We ran HSE06 hybrid DFT on the carbon interstitial (C_i) in the vicinity of the SiO2–4H-SiC(11-20) interface (6.3 Å deep in the 4H-SiC at interface 2, +2 charge state bonded to 1 C + 2 Si, -2 charge state bonded to 1 C + 3 Si) (remark: one site in one model; this method missed its lab check) and found that its E_t − E_v (-1/-2), 4H-SiC is 2.79 eV, its -1/-2 charge-transition level with respect to the 4H-SiC CBM, positive below it is 0.34 eV, its thermodynamic charge-state transition energy (-1/-2) measured from the valence band top of amorphous SiO2 is 4.92 eV and its (-1/-2) charge transition level below the CBM of amorphous SiO2 is 2.55 eV.